DFT results

r2SCAN shifted to the HSE06 gap predicts that PuB4O8 [C2/c] has a n (λ = 589 nm, E at 31° to b) of 1.97, a principal refractive index at 589 nm (35° from a) of 1.99 and a refractive index at 589 nm at 8° to the c axis of 2.07.
r2SCAN shifted to the HSE06 gap gives monoclinic YIn$_3$S$_6$ (yttrium indium sulfide) [P2$_1$/m, #11] a refractive index at 589 nm at 48° to the c axis of 2.90, a n (E ∥ b, λ = 589 nm) of 2.98 and a principal refractive index at 589 nm (26° from a) of 3.09.
r2SCAN+rVV10 shifted to the HSE06 gap predicts that monoclinic Rb$_2$PtI$_4$Cl$_2$ [C2/m, #12] has a refractive index n for 589 nm light polarised nearly normal to the b–c plane of 2.18, a refractive index at 589 nm at 6° to the c axis of 2.87 and a n (E ∥ b, λ = 589 nm) of 3.10.
r2SCAN shifted to the HSE06 gap predicts that orthorhombic CsHg$_2$F$_5$ (cesium mercury fluoride) [Immm, #71] has a refractive index for 589 nm light polarised parallel to the a-axis of 1.72, a n (E ∥ b, λ = 589 nm) of 1.73 and a refractive index along the c axis at 589 nm of 1.77.
r2SCAN shifted to the HSE06 gap predicts that monoclinic KLiPbF$_4$ (potassium lithium lead fluoride) [P2$_1$/m, #11] has a n (E ∥ b, λ = 589 nm) of 1.60, a refractive index at 589 nm normal to the ab plane of 1.62 and a refractive index for 589 nm light polarised parallel to the a-axis of 1.63.
r2SCAN shifted to the HSE06 gap + SOC gives RbTlB2Cl8 [P-3] an ordinary-ray index of refraction at a wavelength of 589 nm of 1.75 and a refractive index along the c axis at 589 nm of 1.74.
r2SCAN shifted to the HSE06 gap gives triclinic Cu$_4$Mg$_2$V$_6$O$_{21}$ (copper magnesium vanadium oxide) [P1, #1] a principal refractive index at 589 nm (46° from a) of 1.93, a n (λ = 589 nm, E at 41° to b) of 2.13 and a refractive index at 589 nm at 19° to the c axis of 2.13.
r2SCAN+U+rVV10 shifted to the HSE06 gap gives orthorhombic NaMnBr$_3$ (sodium manganese bromide) [Ama2, #40] a refractive index for 589 nm light polarised parallel to the a-axis of 1.75, a n (E ∥ b, λ = 589 nm) of 1.73 and a refractive index along the c axis at 589 nm of 1.77.
r2SCAN shifted to the HSE06 gap predicts that monoclinic Na$_3$LiRu$_2$O$_6$ (sodium lithium ruthenium oxide) [C2/m, #12] has a refractive index at 589 nm at 18° to the c axis of 2.16, a principal refractive index at 589 nm (29° from a) of 2.96 and a n (λ = 589 nm, E at 31° to b) of 4.51.
r2SCAN shifted to the HSE06 gap gives monoclinic Al$_2$Te$_2$O$_7$ [C2/c, #15] a refractive index at 589 nm at 39° to the c axis of 1.78, a n (E ∥ b, λ = 589 nm) of 1.90 and a principal refractive index at 589 nm (33° from a) of 2.05.
r2SCAN shifted to the HSE06 gap gives tetragonal Sr$_2$ZnRhO$_6$ (strontium zinc rhodium oxide) [I4/m, #87] an ordinary-ray index of refraction at a wavelength of 589 nm of 1.91 and a refractive index along the c axis at 589 nm of 2.00.
r2SCAN shifted to the HSE06 gap predicts that monoclinic Th$_2$Te$_3$O$_{11}$ [P2$_1$/c, #14] has a refractive index at 589 nm at 11° to the c axis of 2.12, a n (E ∥ b, λ = 589 nm) of 2.14 and a principal refractive index at 589 nm (30° from a) of 2.19.
r2SCAN+rVV10 shifted to the HSE06 gap gives monoclinic KNi(N$_2$HS$_2$)(CN)$_2$ [P2$_1$/c, #14] a principal refractive index at 589 nm (22° from a) of 1.67, a n (E ∥ b, λ = 589 nm) of 2.21 and a refractive index at 589 nm at 27° to the c axis of 2.52.
r2SCAN+rVV10 shifted to the HSE06 gap gives Rb2WS4 [Pnma] a refractive index for 589 nm light polarised parallel to the a-axis of 2.36, a n (E ∥ b, λ = 589 nm) of 2.41 and a refractive index along the c axis at 589 nm of 2.39.
r2SCAN shifted to the HSE06 gap predicts that monoclinic Pb$_2$TeO$_5$ [C2/c, #15] has a principal refractive index at 589 nm (10° from a) of 2.30, a refractive index at 589 nm approximately along c* of 2.35 and a n (E ∥ b, λ = 589 nm) of 2.38.
r2SCAN+rVV10 shifted to the HSE06 gap predicts that orthorhombic Na$_2$LiTlCl$_4$ (sodium lithium thallium chloride) [Cmcm, #63] has a refractive index for 589 nm light polarised parallel to the a-axis of 1.79, a n (E ∥ b, λ = 589 nm) of 1.80 and a refractive index along the c axis at 589 nm of 1.78.
When ZrO2 (phase not stated) is measured, the refractive index is 2.1 (at 633 nm) and the refractive index is 2.19. r2SCAN shifted to the HSE06 gap predicts that orthorhombic ZrO$_2$ (zirconium oxide) [Pnma, #62] has a refractive index for 589 nm light polarised parallel to the a-axis of 2.11, a n (E ∥ b, λ = 589 nm) of 2.14 and a refractive index along the c axis at 589 nm of 2.13.
r2SCAN shifted to the HSE06 gap gives LaGaOS2 [Pca21] a refractive index for 589 nm light polarised parallel to the a-axis of 2.33, a n (E ∥ b, λ = 589 nm) of 2.47 and a refractive index along the c axis at 589 nm of 2.37.
r2SCAN shifted to the HSE06 gap predicts that orthorhombic K$_2$Mg$_3$SiP$_4$ [C222, #21] has a refractive index for 589 nm light polarised parallel to the a-axis of 2.73, a n (E ∥ b, λ = 589 nm) of 2.56 and a refractive index along the c axis at 589 nm of 2.73.
r2SCAN+rVV10 shifted to the HSE06 gap predicts that triclinic TcHICl$_6$ [P1, #1] has a principal refractive index at 589 nm (48° from a) of 1.99, a n (λ = 589 nm, E at 18° to b) of 2.02 and a refractive index along the c axis at 589 nm of 2.57.
r2SCAN shifted to the HSE06 gap gives monoclinic Li$_3$Tc$_2$O$_6$ (lithium technetium oxide) [C2/m, #12] a principal refractive index at 589 nm (52° from a) of 2.21, a refractive index at 589 nm at 36° to the c axis of 2.70 and a n (λ = 589 nm, E at 7° to b) of 3.84.
r2SCAN+rVV10 shifted to the HSE06 gap predicts that rhombohedral Ba$_6$As$_3$N [R$\bar{3}$, #148] has an ordinary-ray index of refraction at a wavelength of 589 nm of 3.10 and a refractive index along the c axis at 589 nm of 3.08.
r2SCAN+rVV10 shifted to the HSE06 gap gives tetragonal CsCaICl$_2$ [P4/mmm, #123] an ordinary-ray index of refraction at a wavelength of 589 nm of 1.75 and a refractive index along the c axis at 589 nm of 1.77.
r2SCAN+rVV10 shifted to the HSE06 gap gives rhombohedral NaLi$_2$LaBr$_6$ (sodium lithium lanthanum bromide) [R3, #146] an ordinary-ray index of refraction at a wavelength of 589 nm of 1.82 and a refractive index along the c axis at 589 nm of 1.81.